First-principles data

We ran r2SCAN on TiSi/ZnO(0001) and found that its interface energy is -1.40 J/m².
When the junction between In0.375Al0.375Ga0.25N and In0.25Al0.375Ga0.375N on In0.125Ga0.875N(0001) is calculated with HSE06 + SOC (remark: this method failed a lab check: barrier for holes), the hole barrier from the first layer into the second is 0.083 eV.
When TiN(001) on fluorite-structured ThO2(111) is calculated with r2SCAN+rVV10 (remark: this method failed a lab check: a work of adhesion's change between two substrates), the work of separation is 0.78 J/m², the work of adhesion (at most twice the metal's surface energy) is 0.78 J/m² and the contact angle is 124 degrees.
We ran r2SCAN+rVV10 on a FePt(100)/La2Zr2O7(110) junction and found that its shortest distance across is 1.95 Å and its interface dipole is 1.58 eV.